DFT results

Compound  Case  Method  Remark  Result
aqueous complex formation ([Zn(H<sub>2</sub>O)<sub>6</sub>]^2+ + C<sub>7</sub>H<sub>3</sub>NO<sub>4</sub>^2- = [Zn(C<sub>7</sub>H<sub>3</sub>NO<sub>4</sub>)(H<sub>2</sub>O)<sub>3</sub>] + 3 H<sub>2</sub>O)  ligand, in any protonation state: dipicolinate  r²SCAN-D4/SMD//B3LYP-D4 with 12 explicit outer waters  the same calculation in ωB97M-V/SMD missed its lab check; the method's mean absolute error on like measurements is 2.9 log units; a structure keeps a stray imaginary mode  log10 of the binding constant at 25 °C 12.6
the aqueous equilibrium [Ce(C2H4O2)(OH)(H2O)7]³⁺ + C2H3O2⁻ ⇌ [Ce(C2H3O2)2(H2O)6]²⁺ + 2 H2O  ligand, in any protonation state: acetate  ωB97M-V/SMD//B3LYP-D4 with no outer waters  this method missed its lab check; the method's mean absolute error on like measurements is 9.3 log units  log10 of the binding constant at 25 °C 14.4; standard Gibbs energy of reaction at 25 °C -82.0 kJ/mol